Computed values

## Hf3TaS6Se2, two-dimensional crystal, in-plane strain: +3%, biaxial
PBE+rVV10L results
WF: 5.15 eV

## GeSb2Se4, two-dimensional crystal, in-plane strain: +1.2%, biaxial
LDA results
remark: doubtful
WF: 5.91 eV

## CuO, sheet
PBEsol results
WF: 5.03 eV

## Hf2Ti2S4TeSe3, two-dimensional crystal, -1.5% uniaxial strain along the shortest lattice vector
PBEsol results
remark: doubtful
WF: 5.36 eV

## MnFeBr4, two-dimensional crystal
PBE results
WF: 5.26 eV

## VSSe, sheet
MS2 results
remark: doubtful
WF: 5.01 eV

## VMoS3Se, two-dimensional crystal
PBEsol results
remark: doubtful
WF: 5.89 eV

## tantalum disulfide, two-dimensional crystal, in-plane strain: +3.2%, biaxial
PBE results
WF: 5.10 eV